First-principles data

- Ba4Mo3O10(101) surface (#139), terminated by O over Ba, O, Ba and O: r2SCAN meta-GGA work function 2.1 eV
- Al4SnO7 (#31), Al on the Sn site (AlSn), in the growth limit that most favours this defect: r²SCAN with HSE06 band edges formation energy with Fermi level at valence band top (charge +1) 0.31 eV, formation energy with Fermi level at valence band top (charge 0) 3.26 eV, formation energy with Fermi level at valence band top (charge -1) 7.64 eV
- BaSrAs2(11-20) surface (#189), terminated by 2 Ba over Ba and, on the other side, terminated by Sr over 2 Sr: r²SCAN+rVV10 mean surface energy 0.72 J/m², filled surface states above valence top 0.14 eV, mean tensile surface stress averaged over directions 0.4 N/m
- Bi2S6O21(001) surface (#2), terminated by O over O and S, from the bulk band edges: HSE06 hybrid DFT ionization potential 10.3 eV
- wurtzite aluminum nitride (#186), Zn-Li pair (ZnAl–LiAl): r2SCAN meta-GGA transition level above valence band (+1/0) 0.00 eV, transition level above valence band (0/-1) 0.52 eV, transition level above valence band (-1/-2) 1.20 eV, transition level above valence band (-2/-3) 2.26 eV
- CaRh2Ge2(101) surface (#139), terminated by half a plane of Ca over Rh: r2SCAN meta-GGA outer atoms move out from slab middle (Ca) -0.26 Å
- SrCaN2 (C2/m), (001) surface, ending in Ca over N, from the bulk band edges: r2SCAN meta-GGA electron affinity 1.4 eV
- cubic tin dioxide (#205), vacant Sn site (VSn), in the growth limit that most favours this defect: r²SCAN with HSE06 band edges (remark: further charges may be stable) formation energy with Fermi level at valence band top (charge +4) 2.92 eV, formation energy with Fermi level at valence band top (charge +3) 3.96 eV, formation energy with Fermi level at valence band top (charge +2) 5.23 eV, formation energy with Fermi level at valence band top (charge +1) 6.87 eV, formation energy with Fermi level at valence band top (charge 0) 8.31 eV, formation energy with Fermi level at valence band top (charge -1) 10.45 eV